At the HSE06+D3 level, PCl3 [#173] (at a pressure of 1 GPa) shows a wavenumber of the lowest-lying optical phonon at the Brillouin zone centre (negative if imaginary) of 48.84 cm^-1.